Calculated properties

r2SCAN+rVV10+SOC run on C10H10F6ClN2P in C2/m finished: heat of formation = -0.7 eV atom⁻¹
PET-OMat-S (machine-learned potential) run on orthorhombic VPdAu in Pmmm, +2% uniaxial strain along [001] finished: average volume per atom = 15 Å³/atom